Computed values

According to PBEsol on HSE06 geometries, Si on the As site complexed with an As vacancy in zinc-blende gallium arsenide (charge +1, spin 1/2, about Cs symmetry, nucleus: As with 4 Ga at 2.45 to 2.48 Å, 2.45 Å from the atom with the most spin) (remark: this charge is never the stable one) has a C<sub>Q</sub>(⁷⁵As) of 26.8 MHz and a spin density integrated over the atom's Voronoi cell of 0.035 electrons.